DFT results

[PBEsol] BeGePAs in Cc (remark: doubtful): mean electronic dielectric constant ε∞ = 11.88, mean long-wavelength refractive index = 3.446
[LDA] Mg3BeS4 in I-42m: mean electronic dielectric constant ε∞ = 4.466, mean long-wavelength refractive index = 2.113, optical birefringence (extraordinary minus ordinary) = -0.004
[HLE16] Ca4H6BrCl in C2/m, +1.5% isotropic strain within the (010) plane: mean electronic dielectric constant ε∞ = 4.099, mean long-wavelength refractive index = 2.025
[r2SCAN] CdPb3Se4 in C2/m, -0.75% isotropic strain within the (010) plane (remark: doubtful): mean electronic dielectric constant ε∞ = 14.87, mean long-wavelength refractive index = 3.856
[PBEsol] Au2AsPSe8 in C2 (remark: doubtful): mean electronic dielectric constant ε∞ = 14.41, mean long-wavelength refractive index = 3.796
[PBEsol] Zn3PbHgS3Te2 in Cm (remark: doubtful): mean electronic dielectric constant ε∞ = 9.536, mean long-wavelength refractive index = 3.088
[PBEsol] In2AgLiSe2S2 in C2 (remark: doubtful): mean electronic dielectric constant ε∞ = 7.098, mean long-wavelength refractive index = 2.664
[PBEsol] Zn5CdSSe5 in Pm (remark: doubtful): mean electronic dielectric constant ε∞ = 7.318, mean long-wavelength refractive index = 2.705
[LDA] GaBAl4N6 in Cm: mean electronic dielectric constant ε∞ = 4.901, mean long-wavelength refractive index = 2.214
[r2SCAN] Cs3AuO in P63/mmc: mean electronic dielectric constant ε∞ = 4.236, mean long-wavelength refractive index = 2.058
[PBEsol] MgRb2GeO4 in I-4: mean electronic dielectric constant ε∞ = 2.969, mean long-wavelength refractive index = 1.723, optical birefringence (extraordinary minus ordinary) = -0.015
[PBEsol] Sr4AsBiO in I4mm, on the lattice of Sr4SbBiO (remark: doubtful): mean electronic dielectric constant ε∞ = 8.984, mean long-wavelength refractive index = 2.997
[r²SCAN+D3(BJ)-ATM] ordered Na1.5Li0.5SrO2 in Cm, -1% isotropic strain within the (100) plane: mean electronic dielectric constant ε∞ = 3.111, mean long-wavelength refractive index = 1.764
[PBEsol] Cd2Zn2S3Se in P3m1 (remark: doubtful): mean electronic dielectric constant ε∞ = 6.663, average lattice thermal conductivity at 300 K = 4.182 W m⁻¹ K⁻¹, phonon thermal conductivity κph in the plane normal to c at 300 K = 4.607 W m⁻¹ K⁻¹, lattice thermal conductivity κL along c at 300 K = 3.332 W m⁻¹ K⁻¹, orientation-averaged phonon thermal conductivity at 300 K for isotopically pure material = 4.276 W m⁻¹ K⁻¹, mean long-wavelength refractive index = 2.581
[PBEsol] ScSr2SbO6 in C2/m: mean electronic dielectric constant ε∞ = 4.284, mean long-wavelength refractive index = 2.070
[PBEsol] CaBa2Na3P2Sb in Amm2 (remark: doubtful): mean electronic dielectric constant ε∞ = 9.265, mean long-wavelength refractive index = 3.044
[r2SCAN] InTlSeCl6 in I-4, uniaxial strain ε = -2.4% along [001]: mean electronic dielectric constant ε∞ = 4.549, mean long-wavelength refractive index = 2.133
[r²SCAN+D3(BJ)-ATM] RbKAu2SeS in Amm2: mean electronic dielectric constant ε∞ = 4.349, mean long-wavelength refractive index = 2.085
[N12] VBi2SbO8 in I-4: mean electronic dielectric constant ε∞ = 6.250, mean long-wavelength refractive index = 2.500, optical birefringence (extraordinary minus ordinary) = -0.107
[PBEsol+D3(BJ)] ordered AgAl0.5Ga0.5S2 in I-4: mean electronic dielectric constant ε∞ = 6.796, mean long-wavelength refractive index = 2.607, optical birefringence (extraordinary minus ordinary) = -0.064
[LDA] boron trisulfide (B2S3) in Cmc21: mean electronic dielectric constant ε∞ = 7.272, mean long-wavelength refractive index = 2.697
[PBEsol] Fr4SeS5 in Cm (remark: doubtful): mean electronic dielectric constant ε∞ = 4.542, mean long-wavelength refractive index = 2.131
[PBEsol] Cu2InGaO4 in P2/m (remark: doubtful): mean electronic dielectric constant ε∞ = 5.712, mean long-wavelength refractive index = 2.390
[PBEsol] SnLiBr3 in P21/m: mean electronic dielectric constant ε∞ = 4.259, mean long-wavelength refractive index = 2.064